Calculated properties

1. BaScAuSe₃ (space group P2₁/m, no. 11): HSE06 mean Se–neighbor distance (3 nearest neighbors) 2.715 Å
2. ordered TaSe₀.₂₅S₂.₇₅ (space group Pm, no. 6): r2SCAN+D3(BJ) mean Se–neighbor distance (3 nearest neighbors) 2.523 Å, mean S–neighbor distance (3 nearest neighbors) 2.508 Å
3. CuInSnTeSe3 (space group P1): HSE06 mean Se–neighbor distance (3 nearest neighbors) 2.551 Å
4. Al₂SeSTe (space group Cc, no. 9): r²SCAN mean Se–neighbor distance (3 nearest neighbors) 2.432 Å, mean S–neighbor distance (3 nearest neighbors) 2.304 Å